hybrid DFT (HSE06) run on Zn3CdSeTeS2 (space group Pmm2) finished: bulk modulus = 60 GPa
DFT (PBEsol) run on Al4Co4SiGe3 (space group I4mm) finished: bulk modulus = 139 GPa
HSEsol run on NiRu2Mo (space group P-6m2) finished: bulk modulus = 302 GPa
B3LYP run on InMn2CuTe4 (space group I-42m) finished: bulk modulus = 37 GPa